HZO (HfZrO4) (#7), (H_i–Al_Hf) defect complex, polar orthorhombic phase, Hf and Zr in alternate (001) planes, charge +1, spin 1/2, about C1 symmetry, nucleus: O with 1 Hf at 2.13 Å, 1 Al at 2.14 Å and 1 Zr at 2.28 Å, with the most spin
functional: hybrid DFT (HSE06)
remark: a lower, rearranged state exists
integrated p spin density inside the atomic PAW sphere: 0.664 electrons

hexagonal boron nitride, (Si_B–O_N) defect complex, at the measured lattice, charge -1, spin 1/2, about C1 symmetry, nucleus: O with 2 B at 1.39 to 1.40 Å, part of the defect, 2.37 Å from the atom with the most spin
functional: hybrid DFT (HSE06)
remark: this charge is never the stable one
integrated p spin density inside the atomic PAW sphere: 0.041 electrons

theta-Al2O3 (C2/m), Ga on Al's site next to a vacancy of O, charge +1, spin 1/2, on the Al site with 4 O at a mean 1.77 Å and the O site with 3 Al at a mean 1.83 Å, about Cs symmetry, nucleus: O with 3 Al at 1.75 to 1.89 Å, 3.12 Å from the atom with the most spin, mean of 2 alike
functional: hybrid DFT (HSE06)
remark: this charge is never the stable one
integrated p spin density inside the atomic PAW sphere: 0.012 electrons

orthorhombic hafnium oxide (HfO2) (#29), (O_i–Si_Hf) defect complex, charge +1, spin 1/2, about C1 symmetry, nucleus: O with 1 Si at 1.89 Å and 2 Hf at 2.09 to 2.17 Å, 2.39 Å from the atom with the most spin
functional: hybrid DFT (HSE06)
remark: the electron may be partly the host's own
integrated p spin density inside the atomic PAW sphere: 0.038 electrons

m-zirconia, (Ta_Zr–C_O) defect complex, charge 0, spin 1/2, on the O site with 4 Zr at a mean 2.21 Å, about C1 symmetry, nucleus: O with 4 Zr at 2.15 to 2.27 Å, 2.76 Å from the atom with the most spin
functional: hybrid DFT (HSE06)
remark: this charge is never the stable one
integrated p spin density inside the atomic PAW sphere: 0.014 electrons

w-aluminum nitride, (H_i–Li_Al) defect complex, charge 0, spin 1/2, about Cs symmetry, nucleus: N with 3 Al at 1.82 to 1.85 Å and 1 Li at 1.89 Å, 3.41 Å from the atom with the most spin, mean of 2 alike
functional: hybrid DFT (HSE06)
integrated p spin density inside the atomic PAW sphere: 0.018 electrons

alpha-gallium nitride, (Mn_Ga–In_Ga) defect complex, charge +2, spin 1, about C1 symmetry, nucleus: N with 1 Mn at 1.82 Å and 3 Ga at 2.04 Å, 1.82 Å from the atom with the most spin, mean of 2 alike
functional: hybrid DFT (HSE06)
integrated p spin density inside the atomic PAW sphere: -0.062 electrons

beta-Ga2O3 (C2/m), Fe on Ga's site next to Zn on Ga's site, charge -1, spin 5/2, on the Ga site with 4 O at a mean 1.84 Å and the Ga site with 6 O at a mean 2.00 Å, about C1 symmetry, nucleus: O with 3 Ga at 1.86 to 2.08 Å and 1 Fe at 2.07 Å, 2.07 Å from the atom with the most spin
functional: hybrid DFT (HSE06)
integrated p spin density inside the atomic PAW sphere: 0.064 electrons

MgO (Fm-3m), Li on Mg's site, charge 0, spin 1/2, about C4v symmetry, nucleus: O with 6 Mg at 2.08 to 2.14 Å, 2.94 Å from the atom with the most spin, mean of 4 alike
functional: hybrid DFT (HSE06)
remark: HSE06, which gave the structure, may spread the hole too far
integrated p spin density inside the atomic PAW sphere: 0.030 electrons

rutile GeO2 (P42/mnm), Sb on Ge's site next to a vacancy of Ge, charge -2, spin 1/2, about C1 symmetry, nucleus: O with 3 Ge at 1.86 to 1.92 Å, 2.56 Å from the atom with the most spin
functional: hybrid DFT (HSE06)
integrated p spin density inside the atomic PAW sphere: 0.018 electrons